r2SCAN+rVV10 gives C$_{15}$H$_{12}$BrClN$_2$O$_3$ (space group Cc) a V$_{zz}$ at the Br nucleus of 76.4 ×10²¹ V/m², a bromine electric field gradient (EFG) asymmetry parameter of 0.09, a Br quadrupolar coupling constant C$_Q$ (absolute value) of 570 MHz, a highest NQR transition frequency for Br of 285 MHz, a V$_{zz}$ at the Cl nucleus of 35.8 ×10²¹ V/m² and a chlorine electric field gradient (EFG) asymmetry parameter of 0.05. DFT (r2SCAN) gives chalcopyrite magnesium silicon diphosphide a V$_{zz}$ at the P nucleus of -6.60 ×10²¹ V/m² and a phosphorus electric field gradient (EFG) asymmetry parameter of 0.94. DFT (r2SCAN) gives Mg$_2$PtZn$_3$ (space group R$\bar{3}$m) a V$_{zz}$ at the Mg nucleus of 0.34 ×10²¹ V/m², a magnesium electric field gradient (EFG) asymmetry parameter of 0.01, a Mg quadrupolar coupling constant C$_Q$ (absolute value) of 1.64 MHz, a highest NQR transition frequency for Mg of 0.493 MHz, a V$_{zz}$ at the Zn nucleus of -7.44 ×10²¹ V/m² and a zinc electric field gradient (EFG) asymmetry parameter of 0.28. DFT (r2SCAN) gives NaCdAs (space group Pnma) a V$_{zz}$ at the Na nucleus of 0.19 ×10²¹ V/m², a sodium electric field gradient (EFG) asymmetry parameter of 0.58, a Na quadrupolar coupling constant C$_Q$ (absolute value) of 0.479 MHz, a highest NQR transition frequency for Na of 0.252 MHz, a V$_{zz}$ at the Cd nucleus of -2.39 ×10²¹ V/m² and a cadmium electric field gradient (EFG) asymmetry parameter of 0.88. DFT (r2SCAN) gives LaPtIn$_2$ (space group Cmcm) a V$_{zz}$ at the La nucleus of 12.7 ×10²¹ V/m², a lanthanum electric field gradient (EFG) asymmetry parameter of 0.57, a La quadrupolar coupling constant C$_Q$ (absolute value) of 63.1 MHz, a highest NQR transition frequency for La of 13.1 MHz, a V$_{zz}$ at the In nucleus of 8.48 ×10²¹ V/m² and an indium electric field gradient (EFG) asymmetry parameter of 0.17. r2SCAN+rVV10 predicts that Tl3Ca2CeSe6 (space group #12) has a V$_{zz}$ at the Ca nucleus of 0.63 ×10²¹ V/m², a calcium electric field gradient (EFG) asymmetry parameter of 0.24, a Ca quadrupolar coupling constant C$_Q$ (absolute value) of 0.617 MHz and a highest NQR transition frequency for Ca of 0.131 MHz. r2SCAN+U gives Ca8ZnCo3Si8O28 (space group P-4) a V$_{zz}$ at the Zn nucleus of 1.18 ×10²¹ V/m², a zinc electric field gradient (EFG) asymmetry parameter of 0.00, a Zn quadrupolar coupling constant C$_Q$ (absolute value) of 3.48 MHz and a highest NQR transition frequency for Zn of 1.04 MHz. DFT (r2SCAN) predicts that Y$_4$Ti$_2$Nb$_2$O$_{15}$ (space group Imm2) has a V$_{zz}$ at the Ti nucleus of 3.39 ×10²¹ V/m², a titanium electric field gradient (EFG) asymmetry parameter of 0.66, a Ti quadrupolar coupling constant C$_Q$ (absolute value) of 20.2 MHz, a highest NQR transition frequency for Ti of 4.14 MHz, a V$_{zz}$ at the Nb nucleus of 4.78 ×10²¹ V/m² and a niobium electric field gradient (EFG) asymmetry parameter of 0.90.